| formula | space group | case | theory | remark | result |
|---|---|---|---|---|---|
| MnHfO3 | R3c | neutral Hf-on-Mn antisite, 40-atom cell | WC | doubtful: the moment doesn't fit the electron count, so bands are partly filled on this k-mesh | net μ_spin per cell 3.297 μB; largest single-site spin moment (m_max) 4.219 μB |
| WMo3Te8 | P-6m2, #187 | neutral V_{Te} (site 2 of 4), 36 atoms per supercell | r2SCAN | - | net μ_spin per cell 2 μB; largest single-site spin moment (m_max) 0.531 μB |
| Bi2ZrWO8 | C2, #5 | neutral W_{Bi} (site 2 of 2), 24 atoms per supercell | RPBE | doubtful | net μ_spin per cell 3 μB; largest single-site spin moment (m_max) 1.171 μB |
| GeSi5N8 | R-3m | C substituting for N (next to 4 Si), 1 in 16 | PBE | doubtful | net μ_spin per cell 0.359 μB; largest single-site spin moment (m_max) 0.126 μB |
| GaAlN2 | P4/mmm, #123 | neutral V_{Ga}, +0.8% biaxial strain in the (001) plane, 32-atom supercell | r2SCAN+D3(BJ) | doubtful | net μ_spin per cell 2.973 μB |
| Na6PBi | P-6m2 | neutral Na vacancy (11-fold site), 24-atom cell | PBEsol | doubtful | net μ_spin per cell 0.187 μB; largest single-site spin moment (m_max) 0.019 μB |
| InAlP2 | P3m1 | Pb substituting for Al, 1 in 9 | PBE+D3 | doubtful | net μ_spin per cell 0.451 μB; largest single-site spin moment (m_max) 0.048 μB |
| Mg2Zn4S3Te3 | P3m1 | Sb substituting for S (site 2 of 3), 1 in 9 | PBE | doubtful | net μ_spin per cell 0.418 μB; largest single-site spin moment (m_max) 0.070 μB |
| Pb5Zr3Ti2O15 (PZT 60/40) | Cm, #8 | Ga_{Pb} (site 3 of 5), substituted fraction x = 1/5 | PW91 | - | net μ_spin per cell 1 μB; largest single-site spin moment (m_max) 0.581 μB |
| hexagonal gallium(II) sulfide | - | neutral Ga_{S}, 32 atoms per supercell | PBE+D3 | doubtful: the moment doesn't fit the electron count, so bands are partly filled on this k-mesh | net μ_spin per cell 0.556 μB; largest single-site spin moment (m_max) 0.085 μB |
| InGaAl4P6 | C222 | neutral P vacancy (next to 4 Al), 24-atom cell | HSEsol | doubtful | net μ_spin per cell 0.250 μB; largest single-site spin moment (m_max) 0.018 μB |
| GeSi2N4 | P21/m, #11 | Ga_{Ge}, substituted fraction x = 1/4 | PBEsol | doubtful: the moment doesn't fit the electron count, so bands are partly filled on this k-mesh | net μ_spin per cell 0.688 μB; largest single-site spin moment (m_max) 0.136 μB |